Simulation summary

At the HSE06 on r²SCAN geometries level, a Ga atom (neighbours O at 1.88, 1.92 and 1.93 Å; nearest metal Ga at 3.06 Å; 1.87 Å from the defect) with the most spin in its sphere at an O vacancy (charge +1; the missing O was bonded to 3 Ga; nearest metals Ga at 1.9 Å, Ga at 2.4 Å, Ga at 3.0 Å, Ga at 3.2 Å and Ga at 3.7 Å) in amorphous Ga2O3 (remark: not checked against measurements; a learned potential made the glass; this method's Ga and In couplings were 30 to 70% too small in two measured radicals; the isotropic part lacks core polarization; this form is never the stable one in HSE06) shows a Ga-69 isotropic HFCC of 4000 MHz, a smallest-magnitude ⁶⁹Ga A-tensor principal value of 3919 MHz, a principal value of A(⁶⁹Ga) with the second-largest magnitude of 3921 MHz and a ⁶⁹Ga hyperfine tensor eigenvalue of greatest magnitude of 4160 MHz.
According to HSE06 on r²SCAN geometries, a Ga atom (neighbours O at 1.83, 1.86 and 1.91 Å; nearest metal Ga at 3.18 Å; 2.68 Å from the defect) with the most spin in its sphere at an O vacancy holding one H (charge 0; as H on metal; the missing O was bonded to 2 Ga and 1 Zn; nearest metals Zn at 1.7 Å, Ga at 1.7 Å, Ga at 2.7 Å, Ga at 3.6 Å and In at 3.8 Å) in underdense amorphous InGaZnO₄ of density 4.75 g/cm³ (remark: not checked against measurements; a learned potential made the glass; it may ionize in a larger cell; this method's Ga and In couplings were 30 to 70% too small in two measured radicals; the isotropic part lacks core polarization; this form is never the stable one in HSE06) has a Ga-69 isotropic HFCC of 1968 MHz, a smallest-magnitude ⁶⁹Ga A-tensor principal value of 1912 MHz, a principal value of A(⁶⁹Ga) with the second-largest magnitude of 1913 MHz and a ⁶⁹Ga hyperfine tensor eigenvalue of greatest magnitude of 2078 MHz.
According to LAK on r²SCAN geometries, a Ga atom (neighbours O at 1.85, 1.87, 1.88 and 1.89 Å; nearest metal Ga at 2.89 Å; 3.44 Å from the defect) at an O vacancy (charge +1; the missing O was bonded to 3 Ga; nearest metals Ga at 1.8 Å, Ga at 1.9 Å, Ga at 2.5 Å, Zn at 3.1 Å and Ga at 3.4 Å) in amorphous gallium zinc oxide with an atomic Ga:Zn ratio of 5:1 (remark: not checked against measurements; a learned potential made the glass; the isotropic part lacks core polarization; this form is never the stable one in HSE06) has a Ga-69 isotropic HFCC of 92.0 MHz, a smallest-magnitude ⁶⁹Ga A-tensor principal value of 89.0 MHz, a principal value of A(⁶⁹Ga) with the second-largest magnitude of 90.0 MHz and a ⁶⁹Ga hyperfine tensor eigenvalue of greatest magnitude of 98.0 MHz.